First-principles data

According to r2SCAN ΔSCF on r2SCAN+rVV10 geometries, a Si atom (in Cl4Si2; bonded to 2 Cl and Si, and to 2 Ru of the surface) of reacted Si2Cl6 (split into Cl4Si2 (on O and Ru) and 2 × Cl (on Ru)) on Ru(0001)-p(2×2)-O (θ = 1/4, hcp sites) (coverage = 0.99/nm2) (remark: not checked against measurements; other products may be lower) has a ΔBE(Si 2p3/2) vs. Si bonded to 3 Cl and Si in Si$_2$Cl$_6$(g) after adding Φ of the adsorbate-free surface of -3.38 eV, a Si 2p3/2 XPS shift, initial-state part (ref. Si bonded to 3 Cl and 1 Si in Si$_2$Cl$_6$ gas, Φ of adsorbate-free surface added) of -0.72 eV and a final-state contribution to the Si 2p3/2 core-level shift relative to Si bonded to 3 Cl and Si in gas-phase Si$_2$Cl$_6$ after adding the work function of the adsorbate-free surface of -2.66 eV.